Computed values

With optB88-vdW, we obtain for a (110) slab of YPdNiIn (thickness: approx. 9 Å) a density of states within about 0.2 eV of the Fermi level of 0.619 states/eV per atom.
With HSE06, we obtain for RuCo2Ni2Al5 (Amm2, No. 38) a density of states within about 0.2 eV of the Fermi level of 0.214 states/eV per atom, a spin polarisation near the Fermi level of 10.95 % and a largest spin moment on one atom of 1.193 μB.
With HSE06, we obtain for YAu (Cmcm) a density of states within about 0.2 eV of the Fermi level of 0.647 states/eV per atom and a mean Fermi velocity of 4.229 10⁵ m/s.
With HISS, we obtain for PtNi2Cu3 (11-20) (P-6m2, No. 187) (t_film = 3.9 Å) a density of states within about 0.2 eV of the Fermi level of 0.252 states/eV per atom, a spin polarisation near the Fermi level of 8.01 % and a largest spin moment on one atom of 1.020 μB.
With HISS, we obtain for YRh4Ge2 (001) (P4_2/mnm, No. 136) (t_film = 9.6 Å) a density of states within about 0.2 eV of the Fermi level of 0.617 states/eV per atom.
Calculations on ordered CoGa0.2Al0.8 (P4/mmm, No. 123) with r2SCAN yield a density of states within about 0.2 eV of the Fermi level of 0.442 states/eV per atom.
With r2SCAN, we obtain for LiMgPtSb (110) (F-43m, No. 216) (t_film = 9.1 Å) a density of states within about 0.2 eV of the Fermi level of 0.124 states/eV per atom.
Calculations on HfZr3Nb (P-1, No. 2) with r²SCAN+SOC yield a density of states within about 0.2 eV of the Fermi level of 1.170 states/eV per atom.
Calculations on Au4AgSn (C2/m, No. 12) with mBEEF yield a density of states within about 0.2 eV of the Fermi level of 0.242 states/eV per atom.
Calculations on Fe2Pd6Au (010) (Fmmm, No. 69) (t_film = 11.4 Å) with HSE06 (remark: doubtful: the cells may be in different spin or electronic states, so their differences needn't come from the stated change) yield a density of states within about 0.2 eV of the Fermi level of 0.316 states/eV per atom, a spin polarisation near the Fermi level of -38.99 % and a largest spin moment on one atom of 3.812 μB.
Calculations on a (001) film of HfZr2Rh3 (about 15 Å thick (on the ordered crystal's own axes), with Ir for the outermost Rh) with r2SCAN yield a density of states within about 0.2 eV of the Fermi level of 0.389 states/eV per atom.
Calculations on the (11-20) surface of AuInBi (P3m1) (9.4 Å film) with HSE06 (remark: doubtful) yield a density of states within about 0.2 eV of the Fermi level of 0.320 states/eV per atom.
With PBEsol, we obtain for BaSrPdAl (11-20) (R3m, No. 160) (t_film = 4.4 Å) (remark: doubtful) a density of states within about 0.2 eV of the Fermi level of 0.960 states/eV per atom.
With r2SCAN, we obtain for PtPdAgB (R3m) a density of states within about 0.2 eV of the Fermi level of 0.209 states/eV per atom and a mean Fermi velocity of 7.794 10⁵ m/s.
Calculations on MgCu3Zn2 (10-10) (P6_3/mmc, No. 194) (t_film = 3.6 Å) with PBEsol (remark: doubtful) yield a density of states within about 0.2 eV of the Fermi level of 0.316 states/eV per atom.
With HSE06, we obtain for Zr3Ta2C5 (100) (C2/m, No. 12) (t_film = 4.7 Å) a density of states within about 0.2 eV of the Fermi level of 0.695 states/eV per atom.
With WC, we obtain for Fe2Co3 (0001) (R-3m, No. 166) (t_film = 12.1 Å) a density of states within about 0.2 eV of the Fermi level of 0.836 states/eV per atom, a spin polarisation near the Fermi level of -64.67 % and a largest spin moment on one atom of 2.638 μB.
With r2SCAN, we obtain for Ni3Si4 (010) (C2/m, No. 12) (t_film = 5.4 Å) a density of states within about 0.2 eV of the Fermi level of 0.362 states/eV per atom.
With PBEsol, we obtain for Pt2NiAg (11-20) (R-3m, No. 166) (t_film = 5.5 Å) a density of states within about 0.2 eV of the Fermi level of 1.413 states/eV per atom, a spin polarisation near the Fermi level of -62.71 % and a largest spin moment on one atom of 0.941 μB.
With SCAN+rVV10, we obtain for Y2PtAg (110) (P4/mmm, No. 123) (t_film = 5.0 Å) (remark: doubtful) a density of states within about 0.2 eV of the Fermi level of 0.859 states/eV per atom.
With LDA, we obtain for Fe4Co3 (R-3m, No. 166) a density of states within about 0.2 eV of the Fermi level of 0.837 states/eV per atom, a spin polarisation near the Fermi level of -60.50 % and a largest spin moment on one atom of 2.631 μB.
Calculations on RuIr5Ga4 (101) (P4/mmm, No. 123) (t_film = 11.2 Å) with r²SCAN+SOC yield a density of states within about 0.2 eV of the Fermi level of 0.565 states/eV per atom.
Calculations on YScIrZn (110) (F-43m, No. 216) (t_film = 9.5 Å) with HSE06 yield a density of states within about 0.2 eV of the Fermi level of 0.605 states/eV per atom.
Calculations on the (110) surface of Ti2WAl (P4/mmm) (4.6 Å film) with PBEsol yield a density of states within about 0.2 eV of the Fermi level of 1.315 states/eV per atom.